compound; system; functional; remark; ¹¹⁵In nuclear quadrupole coupling constant (C_Q) [MHz]
reduced-density amorphous InGaZnO4 (ρ = 4.75 g cm⁻³); In atom (bonded to 5 O at 2.03 to 2.31 Å), melt-quench model no. 7, without defects; LAK on r²SCAN geometries; "such values missed their lab check, which had only other elements; a learned potential made the glass"; -404